First-principles data

crystal	space group	method	E_f [eV/atom]
InMoZr2	P4/mmm, no. 123	DFT (r2SCAN)	-0.29